According to derived from harmonic phonons (r2SCAN+U, with PBEsol+U's Born charges), beta-chromium oxyhydroxide in Pmn21 has a r2SCAN+U lattice heat capacity per unit volume at 298 K in the harmonic approximation of 2.91 MJ/(m³·K).
According to derived from harmonic phonons (r2SCAN+U, with PBEsol+U's Born charges), O3-sodium chromite in R-3m has a r2SCAN+U lattice heat capacity per unit volume at 298 K in the harmonic approximation of 3.09 MJ/(m³·K).